hexagonal AlZnTi (P6₃/mmc); HSE12s; atomic volume 15.4 Å³ per atom
monoclinic TiZrSe₃Te (Cm); PBEsol+DMFT; long-time d-shell moment in the paramagnet (maximum over sites) 0.079 μ_B; maximum instantaneous local moment of a d shell 1.485 μ_B; mass enhancement m*/m 1.088
orthorhombic MgCdSe₂ (Cmc2₁); HSE12s; theoretical E_gap 1.61 eV
rhombohedral Ga₄CdAs₄Se (R3m); HSE06; theoretical E_gap 1.19 eV